crystal & space group & theory & result \\
\hline
InGaN2 & P-4m2 & LDA & Debye temperature derived from elastic moduli 458.4 K \\
Rb4Cl3Br & Pmmm & PBE & average volume per atom 33 Å^3/atom \\